compound	space group	system	theory	remark	result	expt.
germanium (Ge)	No. 164	neutral single vacancy (V_Ge), 36-atom cell, from the pure elements	PBEsol	-	formation energy 2.14 eV	Ge (diamond cubic, Fd-3m): vacancy formation energy = 2 eV (approximate, charged vacancies, quenching)
CdZnCl4	No. 12	nanosheet, 1 layer	HSE06@PBE	-	theoretical smallest direct gap 5.434 eV	-
As2Sb2S3Te3(010) surface	No. 12	8.0 Å film	r2SCAN	doubtful: it includes the strain energy of another functional's geometry	surface energy 0.05 J/m2	-
Al2GaP2As	P3m1	(11-20) surface, 7.9 Å film	PBE+D3(BJ)	-	ionization potential 5.58 eV	-
AgCl	P63mc	(10-10) surface, 14.6 Å film	HSE06@PBE	-	electron affinity 4.72 eV	AgCl (Fm-3m): electron affinity = 3 eV
ReVS3Te	No. 31	nanosheet, 1 layer	LDA	-	electron effective mass 0.54 m_e	-
MoSTe	No. 156	neutral Mo vacancy (V_Mo) (site 4 of 4), 36-atom cell, from the pure elements	LDA	doubtful: it includes the strain energy of another functional's geometry	formation energy 2.66 eV	-
Li2CrO3(001) surface	No. 15	7.0 Å film	MACE-MPA-0 (machine-learned potential)	-	surface energy 1.18 J/m2	-
L1₀-ordered AgAu(110) surface	-	10.3 Å film	RPBE	-	density of states within about 0.2 eV of the Fermi level 0.241 states/eV per atom	-
zinc thioindate (ZnIn2S4)	-	neutral Zn vacancy (V_Zn) in a sheet, 28-atom cell, from the pure elements	PW91	doubtful	formation energy 3.60 eV	-
Sc8InGaAl2N12	No. 2	-	PBE	-	volume 11.0 Å³/atom	-
ReRu	No. 164	-	LDA	-	density of states within about 0.2 eV of the Fermi level 0.787 states/eV per atom; mean Fermi velocity 5.519 10⁵ m/s	-